First-principles data

compound, symmetry, case, functional, remark, isotropic hyperfine constant a(²⁹Si) [MHz], silicon-29 dipolar hyperfine coupling constant (A∥ − A_iso)/2 [MHz]
4H-SiC, -, "complex of substitutional Cl on the C site and substitutional vanadium on the Si site, 4H polytype, charge 0, spin 1, on the quasi-cubic site of C and the quasi-cubic site of Si, about Cs symmetry, nucleus: Si with 4 C at 1.84 to 1.90 Å, 3.17 Å from the atom with the most spin, mean of 2 alike", PBEsol on HSE06 geometries, the isotropic part lacks core polarization, -7.29, -0.58
diamond cubic Si, Fd-3m, "As–Se complex (As_Si–Se_Si), charge 0, spin 1/2, about C3v symmetry, nucleus: Si with 4 Si at 2.36 Å, 4.46 Å from the atom with the most spin, mean of 3 alike", DD-PBE0 on HSE06 geometries, probably depends on the cell's size; the isotropic part lacks core polarization, -13.5, 0.06